Compound  System  Theory  Remark  log10 of the relative uptake rate on Mo(110) versus AlN at 250 °C  log10 of the relative uptake rate on Mo(110) versus AlN at 400 °C  log10 of the relative uptake rate on Mo(110) versus AlN at 550 °C
bare Mo(110) versus AlN(0001), with NH2 on three in four of the top Al atoms and NH3 on the rest  initial uptake of MoF6 with no inhibitor, precursor at 10 Pa  transition-state theory on optB88-vdW//r2SCAN+rVV10 (no better than guessing on published processes)  r2SCAN+rVV10 missed its lab check on sticking probabilities; first steps on ideal surfaces, not a film's selectivity; this approach missed its lab check on selectivity; uptake on AlN may be too low; uptake on Mo(110) may be too high  5.9  5.6  5.4